According to GGA-PBEsol, a (10-10) slab of CoCu (P-3m1) (t_film = 4.3 Å) has a surface energy of 2.16 J/m2.
According to LDA, a (001) slab of AgAu2Sn (Cmcm) (t_film = 4.9 Å) (remark: doubtful: it includes the strain energy of another functional's geometry) has a surface energy of 1.00 J/m2.
According to LDA, a (001) slab of B1 NSc (t_film = 4.5 Å) (remark: doubtful: it includes the strain energy of another functional's geometry) has a surface energy of 1.50 J/m2.
In the lab, Al2O3 (phase not stated) shows a mean surface energy of 0.905 J/m² (face). According to rev-vdW-DF2, a (100) slab of theta-Al2O3 (t_film = 17.4 Å) (remark: doubtful: it includes the strain energy of another functional's geometry) has a surface energy of 0.91 J/m2.
At the LDA level, a (11-20) slab of BiNaTe2 (R3m) (t_film = 7.9 Å) (remark: doubtful: it includes the strain energy of another functional's geometry) shows a surface energy of 0.22 J/m2.
According to MACE-MPA-0 (machine-learned potential), a (010) slab of Hg4S2SeTe (Cm) (t_film = 10.8 Å) has a surface energy of 0.09 J/m2.
According to GGA-PBE, the (010) surface of Ti5CN4 (Immm) (4.3 Å film) has a surface energy of 1.41 J/m2.
Experimentally, the (110) surface of InP (F-43m) has a surface energy of 0.86 J/m² (single crystal, (110) face, indentation bend fracture). According to GGA-PBE, a (110) slab of zinc-blende InP (t_film = 8.4 Å) has a surface energy of 0.57 J/m2.
According to GGA-PBEsol, the (11-20) surface of CuPt-ordered InGaSb2 (R3m) (4.5 Å film) has a surface energy of 0.40 J/m2.
According to MACE-MPA-0 (machine-learned potential), a (111) slab of antifluorite K2S (t_film = 16.6 Å) has a surface energy of 0.19 J/m2.
Measurements on TeZn (F-43m) find a surface energy of 0.56 J/m² ((110) face, fracture energy, fracture experiments). According to GGA-PBE, a (11-20) slab of hexagonal TeZn (P63mc) (t_film = 10.9 Å) has a surface energy of 0.21 J/m2.
At the GGA-PBEsol level, the (0001) surface of InGaO3 (R-3) (9.4 Å film) shows a surface energy of 1.17 J/m2.
According to PET-MAD-S 1.6 (machine-learned potential), a (110) slab of In2LiRu (Fm-3m) (t_film = 11.4 Å) has a surface energy of 1.00 J/m2.
At the GGA-PBEsol level, a (010) slab of CoSiV (Pnma) (t_film = 8.8 Å) shows a surface energy of 3.33 J/m2.
According to MACE-MPA-0 (machine-learned potential), a (100) slab of eta2-AlCu (t_film = 15.9 Å) has a surface energy of 1.42 J/m2.
At the MACE-MPA-0 (machine-learned potential) level, the (11-20) surface of Zn2SSe (P3m1) (3.8 Å film) shows a surface energy of 0.25 J/m2.
According to vdW-DF2, a (11-20) slab of ordered In0.5Ga0.5N (P3m1) (t_film = 5.0 Å) (remark: doubtful: it includes the strain energy of another functional's geometry) has a surface energy of 1.29 J/m2.
According to GGA-PBEsol, the (001) surface of CdSe (Fm-3m) (17.0 Å film) has a surface energy of 0.31 J/m2.
According to PET-OMAD-S (machine-learned potential), the (010) surface of monoclinic NbTe2 (C2/m) (5.4 Å film) has a surface energy of 0.68 J/m2.
At the r²SCAN level, a (001) slab of NbPS (Immm) (t_film = 6.0 Å) shows a surface energy of 1.47 J/m2.
According to GGA-PBE, a (110) slab of GeNiPtSi (P4mm) (t_film = 7.1 Å) has a surface energy of 0.72 J/m2.
At the GGA-PBEsol level, a (11-20) slab of wurtzite AlSb (t_film = 8.7 Å) (remark: doubtful: it includes the strain energy of another functional's geometry) shows a surface energy of 0.57 J/m2.
At the GGA-PBE level, a (101) slab of Bi2O2Se (I4/mmm) (t_film = 7.4 Å) shows a surface energy of 0.45 J/m2.
According to LDA, a (010) slab of h-Al2Ti (t_film = 18.1 Å) has a surface energy of 1.92 J/m2.
According to RPBE, a (001) slab of FeB-type SiTi (t_film = 5.0 Å) (remark: doubtful: it includes the strain energy of another functional's geometry) has a surface energy of 2.16 J/m2.
At the LDA level, a (11-20) slab of delafossite CuLaO2 (t_film = 3.9 Å) shows a surface energy of 0.83 J/m2.
According to GGA-PBEsol, a (001) slab of rock-salt MgS (t_film = 7.8 Å) has a surface energy of 0.51 J/m2.
According to WC, a (001) slab of PdSi (Pmmn) (t_film = 20.0 Å) (remark: doubtful: it includes the strain energy of another functional's geometry) has a surface energy of 1.20 J/m2.
According to GGA-PBEsol, a (11-20) slab of O3ZnZr (R3c) (t_film = 10.6 Å) has a surface energy of 1.32 J/m2.
According to PW91, the (110) surface of HfTiC2 (P4/mmm) (4.5 Å film) (remark: doubtful: it includes the strain energy of another functional's geometry) has a surface energy of 1.67 J/m2.
According to GGA-PBE, the (100) surface of Pt2Si (I4/mmm) (7.9 Å film) (remark: doubtful: it includes the strain energy of another functional's geometry) has a surface energy of 1.61 J/m2.
At the GGA-PBEsol level, a (11-20) slab of ordered LiCl0.5Br0.5 (P3m1) (t_film = 12.0 Å) shows a surface energy of 0.19 J/m2.